Na adatom on a free-standing 1H-WSe2 monolayer containing a single top-layer Se vacancy, relaxed adsorption geometry, approach from above; r2SCAN+rVV10; shortest Na-Se distance: 3.24 Å